First-principles data

- monoclinic Ca₂InGa₂Si₃O₁₂F (No. 11): r2SCAN rigidity modulus 56 GPa, Young's modulus (Y) 145 GPa